compound & system & theory & remark & ideal tensile strength change vs. pristine GB [%] \\
\hline
interstitial hydrogen in the Σ5 (210)[001] symmetrical tilt grain boundary of face-centred cubic Cu & one H atom per 0.14 nm² of boundary, pulled along its normal at 0 K with the lateral lattice held, 30-site bicrystal 3.6 Å across at its narrowest with boundaries 12 Å apart & DFT-PBEsol & not checked against measurements & -20.4 \\